Formula & Space group & Method & Remark & Energy of mixing from LaNiO3 and LaAlO3 in the Imma structure [meV/atom] \\
\hline
La2AlNiO6 & C2/m & DFT-LDA & doubtful: it includes the strain energy of another functional's geometry & 69.87 \\